At the LAK on r2SCAN geometries level, a Ga atom (neighbours O at 1.85, 1.90 and 1.93 Å; H at 1.76 Å; nearest metal Ga at 2.89 Å; 1.75 Å from the defect) at an O vacancy holding one H (charge 0; as H on metal; the missing O was bonded to 3 Ga; nearest metals Ga at 1.7 Å, Ga at 1.8 Å, Ga at 2.1 Å, Ga at 3.4 Å and Ga at 3.4 Å) in amorphous Ga2O3 (remark: not checked against measurements; a learned potential made the glass; the isotropic part lacks core polarization; this form is never the stable one in HSE06) shows an a_iso for ⁶⁹Ga of 437 MHz, a principal ⁶⁹Ga hyperfine coupling constant of smallest magnitude of 409 MHz, a ⁶⁹Ga hyperfine principal value (intermediate in magnitude) of 412 MHz and a principal ⁶⁹Ga hyperfine coupling constant of largest magnitude of 491 MHz.

According to r2SCAN+rVV10, Ni on Se's site in free-standing monolayer 2H-WSe2 (remark: a lower bound, as the guest's own compounds aren't counted; not checked against measurements) has a neutral defect formation energy (W-rich, Ni from fcc Ni) of 2.60 eV and a neutral defect formation energy (Se-rich, Ni from fcc Ni) of 3.41 eV.

According to PBE0-D3(BJ)//ωB97X-D3(BJ), the gas-phase dissociative ionization e⁻ + InH2(NEtMe) → InH(NEtMe)⁺ + H + 2 e⁻ (remark: not checked against measurements) has a thermochemical threshold at 0 K of 9.13 eV.

At the HSE06 on r2SCAN geometries level, an O atom (bonded to 3 In and 1 Ga; 2.55 Å from the defect) at interstitial H (charge -1; as H on metal; nearest metals In at 1.8 Å, In at 2.0 Å, Ga at 2.4 Å, In at 2.9 Å and In at 3.5 Å) in amorphous In-Ga-O with In:Ga = 3:1 (remark: such values missed their lab check; a learned potential made the glass; usually not the lowest form at this charge; includes a lasting rearrangement of the glass; the sign means little, as η is near 1) shows an oxygen-17 quadrupolar coupling C_Q of -4.08 MHz.